Computed values

[ωB97M-V/C-PCM//B3LYP-D4] aqueous cleavage of the Si-O bond of Si(OCH3)2(CH2OC(O)(CH2CH2CH3))-OCH3 by acid hydrolysis with H3O⁺, 3 further explicit waters, etchant at 1 mol/L, associative path (remark: this method missed its lab check; the change with temperature is unreliable; probably too high, as the hydronium must stay beside the bond): log10 of the pseudo-first-order Eyring rate constant per bond in s⁻¹ at 80 °C and 1 mol/L etchant = 0.9, log10 of the pseudo-first-order Eyring rate constant per bond in s⁻¹ at 160 °C and 1 mol/L etchant = 1.1
[r²SCAN+rVV10] amorphous TiO2 with 4.1 OH per nm², reaction O-[C3H9Si]* + Hf(NMe2)4 → O-Hf(NMe2)3* + [C3H9Si]NMe2 (Hf(NMe2)4 = tetrakis(dimethylamido)hafnium) at a full inhibitor layer of (dimethylamino)trimethylsilane (bound by SiMe3(NMe2) + H* → SiC3H9* + C2H7N; 3.4 per nm²), less one molecule per cell,, 1.46 nm² cell (remark: an unconfirmed saddle; one patch of a glass that a learned potential made): transition-state Si–N distance (reacting atoms) = 2.49 Å, transition-state Hf–O distance (reacting atoms) = 2.42 Å, transition-state Si–O distance (reacting atoms) = 1.80 Å, transition-state Hf–N distance (reacting atoms) = 2.14 Å
[RPA@PBEsol//r²SCAN+rVV10] RuCp2 adsorbed on fluorinated α-Al2O3(0001), with 15.3 bridging F per nm², coverage 0.73 per nm², intact (remark: not checked against measurements): adsorption energy, defined as E(adsorbate/surface) − E(surface) − E(free adsorbate) = -0.29 eV
[LAK on r²SCAN geometries] amorphous Ga-Zn oxide (Ga:Zn = 1:2), H atom (neighbours Zn at 1.61 Å (which has 3 O), Zn at 1.68 Å (3 O); nearest O at 2.61 and 2.89 Å) at an O vacancy holding one H (charge 0; as H on metal; the missing O was bonded to 1 Ga and 3 Zn; nearest metals Ga at 2.0 Å, Zn at 2.0 Å, Zn at 2.3 Å, Zn at 2.6 Å and Ga at 3.5 Å) (remark: a learned potential made the glass; this form is never the stable one in HSE06): s-projected atomic spin population (PAW sphere) = 0.006 electrons
[r²SCAN+rVV10] polar orthorhombic (Pca21) HfO2 with Gd on 6.25% of the cation sites and Nb on 6.25% of the cation sites, stress-free, one quasi-random Hf28Gd2Nb2O64 cell: Bader charge of Gd (average) = 2.21 e, Bader charge of Hf (average) = 2.73 e, Bader charge of Nb (average) = 2.88 e, Bader charge of O (average) = -1.35 e
[B2GP-PLYP-D3(BJ)//ωB97X-D3(BJ)] gas-phase dissociative electron attachment e⁻ + GaMe2(SiMe3) → GaMe(SiMe3)⁻ + CH3 (remark: not checked against measurements): reaction threshold energy from thermochemistry at 0 K = 2.02 eV
[RPBE + Boltzmann transport] ScCo₂Si₂ (I4/mmm, #139) (remark: the same calculation in r2SCAN missed its lab check): ρ_a(673 K), phonon-limited = 56.1 uOhm cm, c-axis phonon-limited resistivity at 673 K = 26.8 uOhm cm, average electrical resistivity over crystal directions at 673 K, phonon scattering only = 41.1 uOhm cm
[DFT (PBEsol)] wurtzite AlN with Mg on 16.7% of the cation sites and Zr on 16.7% of the cation sites, (0001) film at -2% biaxial strain, one quasi-random Al32Mg8Zr8N48 cell (remark: the same calculation in r2SCAN+rVV10 missed its lab check): high-frequency dielectric constant perpendicular to the c axis = 5.39, ε_∞ parallel to c = 5.65
[CCSD(T)//ωB97X-D3(BJ)] formation of Mo(NH₂NH)(OH)F₄ from MoOF₄ and N₂H₄ via gas-phase addition (remark: not checked against measurements; its basis overbinds saddles with such heavy atoms, so the barrier is probably too low): enthalpic barrier at 298 K from infinitely separated reactants along the singlet reaction path = 58.7 kJ mol⁻¹
[r²SCAN+rVV10] H atom adsorbed on the surface of a freestanding 1T-SnSe₂ monolayer (remark: depends on the cell's size; not checked against measurements): binding energy of the free neutral atom to the sheet (positive if bound) = 1.64 eV
[HSE06 hybrid DFT] Hf atom adsorbed on the surface of a freestanding 1T-SnS₂ monolayer (remark: such values missed their lab check): ε(2+/+) − E_v = 1.34 eV, E_c − ε(2+/+) = 1.18 eV, CTL (+2/+1) w.r.t. vacuum = -6.10 eV
[DD-r²SCAN] GaN, osmium substituting for gallium (Os_Ga), net spin 2 μB at charge +3 and 1 μB at charge +2 (remark: such barriers missed their lab check, and real ones can be far lower): classical barrier for hole capture at charge state +2 (configuration-coordinate diagram) = 0.00 eV, Marcus barrier for valence-band hole capture by the +2 charge state = 0.00 eV
[LC-ωPBE-D3(BJ)/SMD//B3LYP-D4] Si–N bond cleavage in SiH(NH₂)₂-NHSiH₃ (a cluster model of H-rich nitride or polysilazane) by OH⁻ in aqueous solution, 3 further explicit waters, etchant at 1 mol/L, associative path (remark: this method missed its lab check; the change with temperature is unreliable; ωB97M-V's Si-N barriers are far below those from measured etch rates): log10 of the pseudo-first-order Eyring rate constant per bond in s⁻¹ at 80 °C and 1 mol/L etchant = 2.3
[ωB97M-V/SMD//B3LYP-D4 with no outer waters] aqueous [Ce(C2H4NO2)(H2O)7]²⁺, tricapped trigonal prismatic, doublet, ligand bound by 2 carboxyl O; ligand, in any protonation state: glycinate: lowest Ce–O(carboxyl) Wiberg bond index = 0.29, maximum bond order (Wiberg) between Ce and a coordinated carboxyl O = 0.35, lowest Ce–O(H2O) WBI = 0.28, max Wiberg BO for Ce–aqua bonds = 0.30
[RPBE//rev-vdW-DF2] surface step cyclo[CH(SiCl₃)CHCHCHCH]* → (Cp)* + SiCl₃* on the Si-terminated C54-TiSi₂(111) surface (remark: not checked against measurements; the surface itself rearranges): surface reaction energy ΔE, each adsorbate in its own cell = -0.40 eV
[r2SCAN meta-GGA] an extra Pb atom in amorphous Al2O3, charge +2, mean over cells' lowest sites (remark: a learned potential made the glass): net Bader charge of Pb = 1.38 e, spin moment of the whole cell (N↑ − N↓) = 0 Bohr magnetons
[r²SCAN+rVV10] wurtzite ZnO with Mg on 16.7% of the cation sites, (0001) film at +1% biaxial strain, one quasi-random Zn40Mg8O48 cell: effective number of nearest neighbors of Zn = 4.0, average bond length of Zn = 1.975 Å, effective number of nearest neighbors of Mg = 4.0, average bond length of Mg = 1.967 Å, effective number of nearest neighbors of O = 4.0, average bond length of O = 1.974 Å
[r2SCAN meta-GGA] amorphous InGaZnO₄, In atom (bonded to 6 O; 3.53 Å from the defect) at an O vacancy (charge 0; the missing O was bonded to 1 In, 1 Ga and 1 Zn; nearest metals In at 1.8 Å, Zn at 1.9 Å, Ga at 2.3 Å, In at 2.9 Å and In at 3.5 Å) (remark: not checked against measurements; a learned potential made the glass; with the core hole its sign may differ): ΔE_B(In 1s, initial state) with respect to the pristine-film In average = -0.20 eV, initial-state indium 1s core-electron binding energy minus that of the same atom without the defect = -0.01 eV
[r2SCAN meta-GGA] Pca2₁ ZrO₂ with 9.38% Mn on cation sites, compensated by vacancies on 4.69% of O sites, stress-free, one quasi-random Zr29Mn3O61 cell, uniform polarization reversal with oxygen crossing the cation planes, through Pbcm (remark: not checked against measurements; a more distorted form of the stress-free polar phase is lower): energy barrier to polarisation reversal, ΔE_b = 151.4 meV per formula unit, total energy change on polarization reversal with the dopant configuration frozen = 28.5 meV per formula unit, P_s = ΔP/2 along the c axis = 72.2 μC/cm2
[optB88-vdW//rev-vdW-DF2] reaction (Cp)* → cyclo[CCHCHCHCH]* + H* on Rh(111) precovered with 4.0 CO per nm², 1.01 nm² cell (remark: the same calculation in rev-vdW-DF2 missed its lab check on clean surfaces' barriers): forward activation barrier from the adsorbed reactant = 1.29 eV, E_a,rev (from separately adsorbed products) = 0.39 eV, ΔE_a,app (covered − clean), with gas-phase reference states = -0.21 eV
[r²SCAN ΔSCF on r²SCAN+rVV10 geometries] amorphous SiO2 with 4.1 Si-CH3 per nm², F atom (bonded to Hf; F-Hf 1.94 Å; one of 2 alike) of intact adsorbed HfF4, coverage 0.69 per nm² (remark: not checked against measurements; one small patch, and a learned potential made the glass): F 1s core-electron binding energy shift (ΔCEBE) relative to F bound to Hf in an isolated HfF₄ molecule = -3.30 eV, initial-state contribution to the fluorine 1s chemical shift from fluorine bonded to hafnium in HfF₄ vapour = -2.35 eV, final-state component ΔE_final of the F 1s shift from F bonded to Hf in HfF₄ gas = -0.95 eV
[r²SCAN ΔSCF] a-InGaZnO (In:Ga:Zn = 1:2:1), Ga atom (neighbours O at 1.80, 1.85, 1.85 and 1.93 Å; nearest metal In at 2.92 Å; 2.48 Å from the defect) at an O vacancy (charge +2; the missing O was bonded to 1 In and 2 Ga; nearest metals Ga at 2.1 Å, In at 2.4 Å, Ga at 2.5 Å, Ga at 3.2 Å and Ga at 3.4 Å) (remark: not checked against measurements; a learned potential made the glass; without the cell's charged background, about 0.2 eV higher per unit of positive charge): Ga 2p chemical shift in binding energy, referenced to the average of all Ga sites in the defect-free film = 0.47 eV
[rev-vdW-DF2] reaction Ru(dmpd)* → Ru(CH3C(CH)CHC(CH2)CH3)* + H* on Ru(0001), dmpd: 2,4-dimethylpentadienyl (remark: this method puts whole depositions too far uphill): surface reaction energy ΔE, each adsorbate in its own cell = -0.36 eV
[r²SCAN+rVV10] a shorted capacitor of wurtzite Al0.67Sc0.33N (0001) between Al(111) electrodes, 8 cation planes thick, ordered alloy with zigzag chains of the rarer cation, fcc Al strained to fit the film, abrupt single-domain model, with 1/3 O added for each outermost cation at its top interface, polarized away from the top interface, at the interface that the polarization points away from (remark: not checked against measurements; an electrode reconstructed): N_contacts/A for O(film)–Al(electrode) = 10.9 per nm², minimum distance between O in the film and Al in the electrode = 1.81 Å, average contact length d_avg from oxygen in the film to aluminum in the electrode = 1.82 Å, N_contacts/A for N(film)–Al(electrode) = 7.2 per nm², minimum distance between N in the film and Al in the electrode = 1.85 Å, average contact length d_avg from nitrogen in the film to aluminum in the electrode = 1.85 Å